First-principles data

Mg2HgZnSe4 in I-42m; HSE06 with spin-orbit coupling where it matters, at 300 K; density-of-states mass of the holes in HSE06 1.07 mₑ
TlCuZrSe3 in Cmcm; HSE06 with spin-orbit coupling where it matters, at 300 K; density-of-states mass of the holes in HSE06 1.05 mₑ
B4C in Cm; HSE06 with spin-orbit coupling where it matters, at 300 K; density-of-states mass of the holes in HSE06 0.62 mₑ
Cd5TeS4 in I-4m2; HSE06 with spin-orbit coupling where it matters, at 300 K; density-of-states mass of the holes in HSE06 0.93 mₑ
Pb2GeTeSe2 in P3m1; HSE06 with spin-orbit coupling where it matters, at 300 K; density-of-states mass of the holes in HSE06 0.58 mₑ
α-AgGaO2, carriers: holes; HSE06 with spin-orbit coupling where it matters, at 300 K; density-of-states mass of the holes in HSE06 5.60 mₑ
CdP2 in Pna2_1; HSE06 with spin-orbit coupling where it matters, at 300 K; density-of-states mass of the holes in HSE06 1.06 mₑ
AgCdAlTe3 in Cm; HSE06 with spin-orbit coupling where it matters, at 300 K; density-of-states mass of the holes in HSE06 0.55 mₑ
Ag3SnP7 in P2_1/m; HSE06 with spin-orbit coupling where it matters, at 300 K; density-of-states mass of the holes in HSE06 1.15 mₑ
CuIn3P2Te2 in P-4m2; HSE06 with spin-orbit coupling where it matters, at 300 K; density-of-states mass of the holes in HSE06 0.31 mₑ
Ca(N3)2 in Fddd; HSE06 with spin-orbit coupling where it matters, at 300 K; density-of-states mass of the holes in HSE06 7.75 mₑ
chalcopyrite AgGaSe2; HSE06 with spin-orbit coupling where it matters, at 300 K; density-of-states mass of the holes in HSE06 0.58 mₑ
Ag2ZnSnSeS3 in Cm; HSE06 with spin-orbit coupling where it matters, at 300 K; density-of-states mass of the holes in HSE06 1.20 mₑ
Cu2ZnSiTe2Se2 in C2; HSE06 with spin-orbit coupling where it matters, at 300 K; density-of-states mass of the holes in HSE06 0.52 mₑ
DyAgTe2 in P-42_1m; HSE06 with spin-orbit coupling where it matters, at 300 K (remark: without spin-orbit coupling); density-of-states mass of the holes in HSE06 0.40 mₑ
chalcopyrite AgInS2 in I-42d; HSE06 with spin-orbit coupling where it matters, at 300 K; density-of-states mass of the holes in HSE06 0.92 mₑ